{"compound": "cubic MgZrCu2", "space_group": "Fm-3m, no. 225", "method": "GGA-PBE", "shear modulus [GPa]": 47.5, "Young's modulus [GPa]": 123}